{"formula": "monoclinic carbon dioxide", "sg": "C2", "case": "-1% biaxial strain in the (001) plane", "xc": "DD-r2SCANH", "calculated band gap [eV]": 12.53}